First-principles data

Pt2Te (P63/mmc), +1.5% uniaxial strain along [1-100]
functional: HSE
DOS near EF (about ±0.2 eV): 0.409 states/eV per atom
E_strained − E_unstrained: 1.559 meV atom⁻¹
stress along the uniaxial loading direction (positive for tension): 1.725 GPa

rhombohedral Hf2MoS6 (R-3, No. 148)
functional: vdW-DF-cx
DOS near EF (about ±0.2 eV): 0.539 states/eV per atom
spin polarization ratio near the Fermi energy: 28.89 %
highest spin moment of any atom: 0.906 μB

tetragonal Mn2OSe (I-42d, No. 122), in the Zn2OSe lattice
functional: GGA-PBEsol
DOS near EF (about ±0.2 eV): 0.832 states/eV per atom
spin polarization ratio near the Fermi energy: 15.67 %
highest spin moment of any atom: 3.610 μB

trigonal Se3TaTeW (P3m1, No. 156), under biaxial strain of +3% in the (0001) plane, other dimensions fixed
functional: rSCAN
DOS near EF (about ±0.2 eV): 0.463 states/eV per atom

tetragonal CuIrW2 (I4/mmm, No. 139)
functional: r²SCAN
DOS near EF (about ±0.2 eV): 1.021 states/eV per atom
average Fermi velocity: 3.300 10⁵ m/s

V2GaC (P63/mmc), +3% biaxial strain in the (0001) plane
functional: r²SCAN+SOC
DOS near EF (about ±0.2 eV): 0.590 states/eV per atom
E_strained − E_unstrained: 20.56 meV atom⁻¹
half-trace of the in-plane stress tensor (compression negative): 8.870 GPa

orthorhombic CuGe3La3 (Imm2, No. 44)
functional: BLYP
DOS near EF (about ±0.2 eV): 0.827 states/eV per atom

hexagonal CCoN2 (P63/mmc, No. 194), under biaxial strain of -3% in the (0001) plane
functional: optB86b-vdW
DOS near EF (about ±0.2 eV): 0.357 states/eV per atom
E_strained − E_unstrained: 12.64 meV atom⁻¹
half-trace of the in-plane stress tensor (compression negative): -7.682 GPa

rhombohedral Hf2N2Ti (R-3m, No. 166), +3.38% shear deformation between [0001] and [1-100]
functional: r²SCAN+SOC
remark: doubtful: the average over energy may be far from the value at the Fermi level itself, and can even change the other way
DOS near EF (about ±0.2 eV): 0.405 states/eV per atom

tetragonal AlPt6Ti (P4/mmm, No. 123)
functional: r²SCAN-L
DOS near EF (about ±0.2 eV): 0.532 states/eV per atom

trigonal BaGe2LaZn2 (P-3m1, No. 164)
functional: HSE03
DOS near EF (about ±0.2 eV): 0.488 states/eV per atom

rhombohedral C2GeSi7 (R3m, No. 160), under biaxial strain of -1% in the (0001) plane
functional: AM05
DOS near EF (about ±0.2 eV): 0.131 states/eV per atom

cubic CuLaMgZn (F-43m, No. 216), in the MgScCuZn lattice
functional: N12-SX
DOS near EF (about ±0.2 eV): 0.248 states/eV per atom
average Fermi velocity: 6.367 10⁵ m/s

Zr2AuAs4 (P-4m2)
functional: HSE
DOS near EF (about ±0.2 eV): 0.174 states/eV per atom

tetragonal AgInRh2 (P4/mmm, No. 123)
functional: SCAN+rVV10
DOS near EF (about ±0.2 eV): 0.889 states/eV per atom
average Fermi velocity: 3.762 10⁵ m/s

rhombohedral Si3Sn2 (R-3m, No. 166)
functional: GGA-PBEsol
DOS near EF (about ±0.2 eV): 0.034 states/eV per atom